Calculated properties

SiO₂(001) (P4₁2₁2)/Bi₁₂GeO₂₀(100) (I23) interface, lattice match 2 by r2SCAN+rVV10 → work of separation 0.776 J/m², shortest distance across 1.63 Å, interface dipole 0.839 eV
P₂O₅(100) (Pnma) contacted by Cu₂GeTe₃(010) (Imm2) by r2SCAN+rVV10 with HSE06 band edges (remark: this method failed a lab check: a barrier's change between two metals on one substrate) → electron barrier 1.40 eV, hole barrier 6.21 eV
R-3m CdCl2(0001) on P63/mmc BN(0001) by r2SCAN+rVV10 → work of separation 0.257 J/m², shortest distance across 3.38 Å, interface dipole 0.129 eV
TiTe₂(0001) (P3̄m1)/MgO₂H₂(0001) (P3̄m1) interface by r2SCAN+rVV10 (remark: this method failed a lab check: work of separation) → work of separation 0.260 J/m²
TiO₂(112) (I4₁/amd) on a Gd₃NbO₇(010) (Cmcm) substrate by r2SCAN+rVV10 with HSE06 band edges (remark: 4f levels left out) → valence offset (film less substrate) -1.31 eV, conduction offset (film less substrate) -1.97 eV
Zn₀.₄₃₇₅Hg₀.₅₆₂₅Te/MgTe₀.₇₅Se₀.₂₅, coherently strained to (001)-oriented GaSb by HSE06 + SOC → electron barrier from the first layer into the second 1.15 eV, hole barrier from the first layer into the second 1.07 eV, calculated first layer's gap 0.539 eV, calculated second layer's gap 2.76 eV
W₄Mn₃Fe₅ (P6̄m2) by r2SCAN → calculated band gap 0.0 eV
1L-WSe₂ supported on Pt(111) by r2SCAN+rVV10 → unrelaxed work of separation 0.931 J/m², spacing 2.63 Å, work function of the contact 5.86 eV, change of vacuum level on adding the sheet -1.20 eV
In(101) (I4/mmm)/WSe₂(0001) (P6₃/mmc) interface by r2SCAN+rVV10 → shortest distance across 3.45 Å, interface dipole 0.00126 eV
D022 NbAl3 (I4/mmm) by r2SCAN → calculated band gap 0.0 eV; vs experiment: NbAl3 (phase not stated): band gap = 0 eV (metallic, no gap)
Cmcm Hf3AlN(010) on P31c Si3N4(10-10) by r2SCAN+rVV10 → shortest distance across 2.14 Å, interface dipole -1.77 eV
GaN(101̄0) (P6₃mc) contacted by Ti(101̄0) (P6₃/mmc) by r2SCAN+rVV10 with HSE06 band edges (remark: this method failed a lab check: a barrier's change between two metals on one substrate) → electron barrier 0.856 eV, hole barrier 2.34 eV; vs experiment: Ti on GaN: Schottky barrier for electrons = 0.6 eV (chemically cleaned, air-exposed surface, SXPS), Schottky barrier for holes = 2.3 eV (p-type, chemically cleaned, air-exposed, SXPS)